## α-AlF3 (space group R-3c), Se on F's site, with the pure elements as reservoirs
r²SCAN with HSE06 band edges results
remark: not checked against measurements
formation energy with Fermi level in mid gap: 7.87 eV
most stable charge with Fermi level in mid gap: 0.00 e

## Au (space group Fm-3m), Ga on Au's site next to a vacancy of Au, in the lowest form on its migration path
RPBE results
remark: a rival form or path lies close; the same calculation in PBEsol missed its lab check
lowest principal value of the elastic dipole (positive if it expands the crystal): -6.6 eV
middle principal value of the elastic dipole (positive if it expands the crystal): -6.3 eV
highest principal value of the elastic dipole (positive if it expands the crystal): -6.3 eV

## corundum-type Ga2O3, vanadium substituting for Ga
DD-RSH-CAM results
remark: this method missed its lab check on levels
zero phonon line (hole capture at charge 0): 2.95 eV
relaxation energy (hole capture at charge 0): 1.24 eV
mean phonon energy (hole capture at charge 0): 73 meV
lower bound on the Huang Rhys factor (hole capture at charge 0): 16.9
classical barrier to nonradiative capture (hole capture at charge 0): 0.58 eV
emission peak if radiative (hole capture at charge 0): 1.70 eV

## an O vacancy near the interface of Al2O3 on In0.5Ga0.5As(110), 2.5 Å into the amorphous Al2O3 from interface 2, the lower (110) face of In0.5Ga0.5As against Al2O3, at a site bonded to 3 Al
HSE06 results
remark: one site in one model; includes a wider rearrangement of the stack; not converged with the cell's size; a lower structure may be missing; this method missed its lab check
transition level above valence band of In0.5Ga0.5As (+2/0): 0.12 eV
transition level below conduction band of In0.5Ga0.5As (+2/0): 0.40 eV
transition level above valence band of amorphous Al2O3 (+2/0): 3.53 eV
transition level below conduction band of amorphous Al2O3 (+2/0): 1.91 eV

## ZrHF3* + H* → ZrF3* + H2* step on Al-terminated ZrAl3(110) with the D0₂₃ structure
rev-vdW-DF2 results
remark: this method puts whole depositions too far uphill
reaction energy (each species adsorbed separately): 1.05 eV

## N replacing O near the interface of an amorphous HfO2 layer on amorphous InGaZn4O7, interface 2, depth 5.5 Å into a-HfO2, 4 hafnium neighbors
HSE06 results
remark: one site in one model; a metastable level; includes a wider rearrangement of the stack; not converged with the cell's size; this method missed its lab check
transition level above valence band of amorphous InGaZn4O7 (+3/+2): 2.38 eV
transition level below conduction band of amorphous InGaZn4O7 (+3/+2): 0.09 eV
transition level above valence band of amorphous HfO2 (+3/+2): 2.24 eV
transition level below conduction band of amorphous HfO2 (+3/+2): 3.31 eV

## Mg replacing Hf near the interface of an amorphous HfO2 layer on amorphous SiO2, interface 2, depth 0.2 Å into a-SiO2, 7 oxygen neighbors
HSE06 results
remark: one site in one model; a metastable level; includes a wider rearrangement of the stack; involves a charge at which the stack's own anions bond to each other; not converged with the cell's size; this method missed its lab check; includes rebonding
mass-weighted displacement ΔQ between the charge states (0/-1): 21.0 amu^½ Å

## SiH2Cl–H bond-breaking step SiH3Cl* → SiH2Cl* + H* on Si-terminated CoSi2(111) with 1.8 PF3 nm⁻² preadsorbed, 1.12 nm² surface supercell
r²SCAN+rVV10//rev-vdW-DF2 results
remark: the same calculation in rev-vdW-DF2 missed its lab check on clean surfaces' barriers; the saddle is mainly another motion than the bond's breaking; DFT didn't follow the whole path
activation barrier from the adsorbed reactant: 0.46 eV
reverse activation barrier from the separately adsorbed products: 1.68 eV